Crystal, Symmetry, System, Method, Remark, Result
Cu₂InAlSSe₃, P1, "neutral S monovacancy, 40-atom cell", optPBE-vdW, -, calculated maximum bandgap in the neighbourhood of the Fermi energy 0.662 eV; calculated HOMO-LUMO energy gap ΔEHL 0.662 eV
Sr₂AlNbO₆, I4/m, "neutral Al monovacancy, 40-atom cell", DD-r2SCANH, -, calculated maximum bandgap in the neighbourhood of the Fermi energy 3.080 eV; calculated HOMO-LUMO energy gap ΔEHL 0.000 eV; highest spin moment of any atom 0.474 Bohr magnetons
BaBi₂F₁₂, P-1, "neutral F monovacancy (site 3 of 6), 30-atom cell", SCAN0, -, calculated maximum bandgap in the neighbourhood of the Fermi energy 3.719 eV; calculated HOMO-LUMO energy gap ΔEHL 2.845 eV; M_tot per cell 1 Bohr magnetons; highest spin moment of any atom 0.269 Bohr magnetons
BiFeAl₂O₆, R3, "neutral O monovacancy (3-fold site), 40-atom cell", DD-RSH-CAM, not the ground state; doubtful: a label or description may not fit the structure that was computed, calculated maximum bandgap in the neighbourhood of the Fermi energy 2.041 eV; calculated HOMO-LUMO energy gap ΔEHL 2.041 eV; M_tot per cell 18 Bohr magnetons; highest spin moment of any atom 4.385 Bohr magnetons